First-principles data

TiNbSi in Ima2, #46
functional: TPSS
remark: doubtful: it includes the strain energy of another functional's geometry
Ti$_{2}$Si–Nb$_{2}$Si mixing energy (I4/mcm endmembers as reference): -24.70 meV/atom